Simulation summary

1. GeSe2 glass, one N2 molecule: transition-state theory on r2SCAN+rVV10 (remark: not checked against measurements; a learned potential made the glass; uncertain by an order of magnitude or more; a real film may be far more permeable; in some cells the top is approximate, as no saddle converged) median log10 gas permeability over 5 cells (mol·m⁻¹·s⁻¹·Pa⁻¹, dilute limit, 25 °C) -26.0, median log10 gas permeability over 5 cells (mol·m⁻¹·s⁻¹·Pa⁻¹, dilute limit, 200 °C) -21.8, median log10 gas permeability over 5 cells (mol·m⁻¹·s⁻¹·Pa⁻¹, dilute limit, 400 °C) -19.6
2. As2Se3 glass, one H2 molecule, closest guest–host pair H···Se at 2.63 Å, in one cell's bottleneck centred 1.52 Å from the nearest atom of the glass without the guest: transition-state theory on r2SCAN+rVV10 (remark: not checked against measurements; a learned potential made the glass; uncertain by an order of magnitude or more; a real film may be far more permeable) log10 permeability coefficient (mol m⁻¹ s⁻¹ Pa⁻¹) for that cell at 25 °C, dilute gas -18.7, log10 permeability coefficient (mol m⁻¹ s⁻¹ Pa⁻¹) for that cell at 200 °C, dilute gas -16.5, log10 permeability coefficient (mol m⁻¹ s⁻¹ Pa⁻¹) for that cell at 400 °C, dilute gas -15.4
3. Y2O3 glass, one N2 molecule, at one cell's bottleneck, in a ring of 4 Y and 4 O atoms, centred 1.4 Å from the nearest atom of the undisturbed glass, closest contact N to O 2.30 Å: transition-state theory on r2SCAN+rVV10 (remark: not checked against measurements; a learned potential made the glass; bonds of the glass change; one of the path's saddles is unconfirmed, so the barrier may be too low; a lower path may be missing; uncertain by an order of magnitude or more; a real film may be far more permeable) log10 permeability coefficient (mol m⁻¹ s⁻¹ Pa⁻¹) for that cell at 25 °C, dilute gas -72.7, log10 permeability coefficient (mol m⁻¹ s⁻¹ Pa⁻¹) for that cell at 200 °C, dilute gas -51.7, log10 permeability coefficient (mol m⁻¹ s⁻¹ Pa⁻¹) for that cell at 400 °C, dilute gas -40.9
4. SiO2 (amorphous, ordinary density, from bond switching), one Cl2 molecule, at one cell's bottleneck, in a ring of 8 Si and 8 O atoms, centred 2.34 Å from the nearest atom of the undisturbed glass, closest contact Cl to O 2.75 Å: transition-state theory on r2SCAN+rVV10 (remark: not checked against measurements; the glass is a bond-switching model; uncertain by an order of magnitude or more; a real film may be far more permeable) log10 permeability coefficient (mol m⁻¹ s⁻¹ Pa⁻¹) for that cell at 200 °C, dilute gas -23.0, log10 permeability coefficient (mol m⁻¹ s⁻¹ Pa⁻¹) for that cell at 400 °C, dilute gas -20.8, log10 permeability coefficient (mol m⁻¹ s⁻¹ Pa⁻¹) for that cell at 900 °C, dilute gas -18.5
5. amorphous SiOₓ with x = 1.75 (modelled as Si40O70), one triplet O2 molecule, at one cell's bottleneck, in a ring of 7 Si and 6 O atoms, centred 2.16 Å from the nearest atom of the undisturbed glass, closest contact O to O 2.48 Å: transition-state theory on r2SCAN+rVV10 (remark: not checked against measurements; the glass is a bond-switching model; the search can miss sites where the gas takes an electron or reacts; may hold only below about 10^5 Pa; uncertain by an order of magnitude or more; a real film may be far more permeable) log10 permeability coefficient (mol m⁻¹ s⁻¹ Pa⁻¹) for that cell at 25 °C, dilute gas -29.7